DFT results

Calculations on Mo2SSe3 (P-3m1) (+0.8% biaxial strain in the (0001) plane) with PBE+D3(BJ) yield a strain energy Es of 1.607 meV/atom and an avg. in-plane stress (+ = tension) of 1.824 GPa.

With SevenNet-l3i5 (machine-learned potential), we obtain for Mn₃NNi (P4̄m2) (+1.2% biaxial strain parallel to (001)) (remark: doubtful) a strain energy Es of 1.717 meV/atom and an avg. in-plane stress (+ = tension) of 2.113 GPa.

Calculations on Ba₃O₉Ti₂Zr (P3̄m1) (shear strain of +4.5% between the [0001] and [11̄00] directions) with rigid-ion Morse (force field) yield a strain energy Es of 6.888 meV/atom and a τ of 3.675 GPa.

Calculations on CoNi₃Si₈ (Pmmm) (+3.6% [001] uniaxial strain) with GFN1-xTB (tight binding) yield a strain energy Es of 4.046 meV/atom and a uniaxial stress (+ tensile, − compressive) of 2.254 GPa.

With PET-MAD-S 1.6 (machine-learned potential), we obtain for ordered Ge₀.₇₅Si₀.₂₅O₂ (C2) (+2% biaxial strain parallel to (001)) a strain energy Es of 1.769 meV/atom and an avg. in-plane stress (+ = tension) of 0.968 GPa.

Calculations on InO₄Ta (Cmmm) (+2% biaxial strain parallel to (100)) with PET-MAD-S 1.6 (machine-learned potential) yield a strain energy Es of 13.23 meV/atom and an avg. in-plane stress (+ = tension) of 8.213 GPa.

Calculations on AlAs₂Ga₂Sb (I4̄m2) ((001) biaxial strain, ε∥ = +1%, ε⊥ = 0) with GGA-PBE yield a strain energy Es of 1.971 meV/atom and an avg. in-plane stress (+ = tension) of 1.272 GPa.

Calculations on ordered Hf₀.₅Ti₀.₅O₂ (P4̄2₁m) (-1.6% biaxial strain parallel to (110)) with GGA-PBE (remark: doubtful) yield a strain energy Es of 11.09 meV/atom.

Calculations on greenockite (CdS) (-2% [112̄0] uniaxial strain) with GGA-PBEsol yield a strain energy Es of 1.702 meV/atom and a uniaxial stress (+ tensile, − compressive) of -1.005 GPa.

With MACE-MPA-0 (machine-learned potential), we obtain for SbTeTh (P4/nmm) (+0.5% biaxial strain parallel to (001)) a strain energy Es of 0.676 meV/atom and an avg. in-plane stress (+ = tension) of 0.716 GPa.

Calculations on ordered Zr₀.₅Hf₀.₅O₂ (P4̄m2) (+1.2% [110] uniaxial strain) with PET-OMat-S (machine-learned potential) yield a strain energy Es of 2.005 meV/atom and a uniaxial stress (+ tensile, − compressive) of 4.760 GPa.

Calculations on In3Ga2AlN6 (P3m1) (-3% uniaxial strain along [11-20]) with PET-OMat-S (machine-learned potential) yield a strain energy Es of 7.794 meV/atom and a uniaxial stress (+ tensile, − compressive) of -6.178 GPa.

Calculations on CsH₄LiO₅S (Cm) (-3% biaxial strain parallel to (001)) with GGA-PBE yield a strain energy Es of 4.374 meV/atom and an avg. in-plane stress (+ = tension) of -1.565 GPa.

Calculations on L12 Cu₃Pd (Pm3̄m) (-1% biaxial strain parallel to (001)) with PET-OMat-S (machine-learned potential) yield a strain energy Es of 1.254 meV/atom and an avg. in-plane stress (+ = tension) of -1.625 GPa.

Calculations on cubic perovskite O₃SrZr (+2% biaxial strain parallel to (111)) with MACE-MPA-0 (machine-learned potential) yield a strain energy Es of 9.633 meV/atom and an avg. in-plane stress (+ = tension) of 5.150 GPa.

With rigid-ion Morse (force field), we obtain for ordered SrZr₀.₅Ti₀.₅O₃ (Fm3̄m) (-1% biaxial strain parallel to (111)) a strain energy Es of 2.736 meV/atom and an avg. in-plane stress (+ = tension) of -3.371 GPa.

Calculations on Bi₄BrNO₄ (C2/m) (-3% [010] uniaxial strain) with GGA-PBE yield a strain energy Es of 6.427 meV/atom and a uniaxial stress (+ tensile, − compressive) of -3.504 GPa.

Calculations on rock-salt TiN (Fm-3m) (+3.6% biaxial strain in the (001) plane, other dimensions held) with SevenNet-l3i5 (machine-learned potential) yield a strain energy Es of 48.54 meV/atom and an avg. in-plane stress (+ = tension) of 20.90 GPa.

Calculations on ordered In₁.₅Al₀.₅O₃ (R3) ((112̄0) biaxial strain, ε∥ = +1.5%, ε⊥ = 0) with MACE-MPA-0 (machine-learned potential) yield a strain energy Es of 5.876 meV/atom and an avg. in-plane stress (+ = tension) of 5.066 GPa.

Calculations on BaO₆PbSrTi (Pmm2) (+2.4% biaxial strain parallel to (001)) with GGA-PBE yield a strain energy Es of 11.09 meV/atom and an avg. in-plane stress (+ = tension) of 4.951 GPa.

Calculations on Ca2In2O5 (Ima2) (-1% biaxial strain in the (001) plane) with MACE-MPA-0 (machine-learned potential) yield a strain energy Es of 1.888 meV/atom and an avg. in-plane stress (+ = tension) of -2.087 GPa.

Calculations on BaOSZn (Cmcm) (uniaxial [100] strain of -3%, laterally clamped) with GGA-PBEsol yield a strain energy Es of 8.798 meV/atom and a uniaxial stress (+ tensile, − compressive) of -4.716 GPa.

With r2SCAN+SOC, we obtain for CoGa₄Th (Cmcm) (-1.5% [001] uniaxial strain) a strain energy Es of 1.448 meV/atom and a uniaxial stress (+ tensile, − compressive) of -1.826 GPa.

Calculations on WNb2 (P-3m1) (-0.5% biaxial strain in the (0001) plane) with PET-OMAD-S (machine-learned potential) yield a strain energy Es of 0.464 meV/atom and an avg. in-plane stress (+ = tension) of -0.871 GPa.